First-principles data

β-Si3N4(0001) with OH and NH coverages of 6.0 and 6.0 nm⁻², etch step (*N)2(*NH)SiF + HCl(g) → (*N)(*NH)SiClF + *NH (HCl breaking the Si-N back bond (to *N)), 1.50 nm² slab model / HSE06-D3(BJ)//r2SCAN+rVV10 (remark: r2SCAN+rVV10 missed its lab check on barriers; the surface is metastable, as it has a lower form) / activation barrier (from the adsorbed state): 1.64 eV
clean MgO(100), ligand transfer O* + COF2 → O-COF* + F*, which hands F to a top Mg atom (originally bonded to 5 O), A = 1.41 nm² per surface cell / RPBE//r2SCAN+rVV10 (remark: not checked against measurements; a lower path may exist; the saddle may be that of another motion) / activation barrier (from the adsorbed state): 0.27 eV / transition-state energy (relative to the separated reactants): -0.21 eV / reverse barrier: 0.03 eV
Si(111) with one Cl on each top Si atom, etch step Cl(g) → Cl (on the site's own Si), with the surface's Si-Si and Si-Si (the named bond) parted, and Si-Cl formed (the first reaction of Cl• near the Si-Si back bond of (*Si)2SiCl2; once the site has reacted with 1 Cl2), A = 1.15 nm² per surface cell / RPBE//r2SCAN+rVV10 (remark: r2SCAN+rVV10 missed its lab check on barriers; an adsorbed atom starts beneath the surface; another bond may react more easily; includes the strain of a crowded layer; semilocal DFT tends to lower or remove radicals' barriers) / activation barrier (from the adsorbed state): 0.55 eV
SiO2(101) (α-cristobalite, 4.9 single silanols/nm²), reaction Zr-O-H* + GaMe3 → Zr-O-GaMe2* + CH4 (next cycle's ligand exchange; following O-H* + ZrCl4 → O-ZrCl3* + HCl and then O-ZrCl3* + H2O → O-ZrCl2(OH)* + HCl and then O-ZrCl2(OH)* + H2O → O-ZrCl(OH)2* + HCl and then O-ZrCl(OH)2* + H2O → O-Zr(OH)3* + HCl; the grafted Zr is bonded to one O and one OH of the surface), lateral cell size 1.63 nm² / r2SCAN+rVV10 (remark: this method missed its lab check on barriers) / activation barrier (from the adsorbed state): 0.80 eV / transition-state energy (relative to the separated reactants): -0.19 eV / reverse barrier (from the adsorbed products): 1.43 eV / overall barrier (largest rise from any state to a later one, desorption included): 0.80 eV
Si(110) with all other surface sites terminated by H, reaction SnH3* + H* → SnH2* + H2(g) (elimination from an adsorbed fragment; the group's H leaves with the other site's H) at two bonded surface atoms (Ge-SnH3 and Ge-H), lateral cell size 1.25 nm² / HSE06-D3(BJ)//r2SCAN+rVV10 with a CCSD(T) cluster correction (remark: not checked against measurements) / activation barrier: 1.83 eV
otherwise bare GaP(110) surface, reaction PH3(g) + Cl* → PH2* + HCl(g) (exchange with a surface group; the molecule's H atom bonds to the surface group's Cl atom, and the rest of the molecule stays on the surface) at a surface Ga atom, with H bonded to a neighboring P, cell area 1.25 nm² / RPBE//r2SCAN+rVV10 (remark: not checked against measurements; the barrier may be largely the molecule's release from another site; the saddle may be that of another motion) / activation barrier (from the adsorbed state): 1.43 eV / transition-state energy (relative to the separated reactants): 1.00 eV / reverse barrier (from the adsorbed products): 0.00 eV / overall barrier (largest rise from any state to a later one, desorption included): 1.43 eV
hydroxylated β-Ga2O3(010) with a terminal-OH coverage of 5.8 per nm² and a bridging-OH coverage of 5.8 per nm², reaction OH* + H2O2 → OOH* + H2O (surface group's replacement), lateral cell area of 1.37 nm² / HSE06-D3(BJ)//r2SCAN+rVV10 (remark: not checked against measurements) / activation barrier (from the adsorbed state): 0.44 eV / transition-state energy (relative to the separated reactants): -0.47 eV / reverse barrier (from the adsorbed products): 0.26 eV
AlN(10-10) fully covered by NH2 on the top Al sites and H on the top N sites, one per site, reaction N-H* + SiH3(NiPr2) → N-SiH3* + HNiPr2 (first ligand exchange), lateral cell area of 0.93 nm² / RPBE//r2SCAN+rVV10 (remark: r2SCAN+rVV10 missed its lab check on barriers; a higher saddle may lie on the way) / activation barrier (largest rise from a minimum to a saddle): 1.51 eV / transition-state energy (relative to the separated reactants): 1.90 eV / reverse barrier (largest rise from a minimum to a saddle): 1.54 eV
Ge(110), with one H on each top Ge atom, etch step (*Ge)(*GeH)2Ge(CH3) + H2O(g) → (*Ge)(*GeH)Ge(CH3)(OH) + *GeH2 (H2O breaking the Ge-Ge chain bond), 1.36 nm² cell / RPBE//r2SCAN+rVV10 (remark: r2SCAN+rVV10 missed its lab check on barriers; a higher saddle may lie on the way; the saddle covers only part of the step) / activation barrier (from the adsorbed state): 2.72 eV / transition-state energy (relative to the separated reactants): 2.72 eV / reverse barrier: 0.71 eV
fluorinated m-ZrO2(-111) with 18.0 F/nm², ligand transfer F* + SiBr4 → Br* + SiFBr3, which hands Br to a top Zr atom (originally bonded to 5 F and 3 O), A = 1.33 nm² per surface cell / ωB97M-V//r2SCAN+rVV10 (remark: r2SCAN+rVV10 missed its lab check on barriers; no saddle was found; the product has a lower form; the starting site has a lower form; the surface is metastable, as it has a lower form) / activation barrier (from the adsorbed state): 1.19 eV / overall barrier (largest rise from any state to a later one, desorption included): 1.19 eV
hydroxylated α-Al2O3(0001), with 15.3 bridging OH per nm², reaction O-H* + TiCp(NMe2)3 → O-Ti(C5H5)(NMe2)2* + HNMe2 (first ligand exchange), 1.37 nm² cell / HSE06-D3(BJ)//r2SCAN+rVV10 (remark: r2SCAN+rVV10 missed its lab check on barriers; a lower path may exist) / activation barrier (from the adsorbed state): 1.56 eV / transition-state energy (relative to the separated reactants): 0.43 eV / reverse barrier (from the adsorbed products): 0.09 eV
hydroxylated HfO2 (monoclinic) (-111), 2.3 terminal + 2.3 bridging OH/nm^2, reaction O-Si(OEt)3* + H2O → O-Si(OH)(OEt)2* + EtOH (co-reactant's ligand exchange; following O-H* + Si(OEt)4 → O-Si(OEt)3* + EtOH; the grafted Si is bonded to two O of the surface), lateral cell area of 1.31 nm² / RPBE//r2SCAN+rVV10 (remark: r2SCAN+rVV10 missed its lab check on barriers; a higher saddle may lie on the way; the barrier may be largely the molecule's release from another site) / activation barrier (from the adsorbed state): 1.51 eV / transition-state energy (relative to the separated reactants): 0.89 eV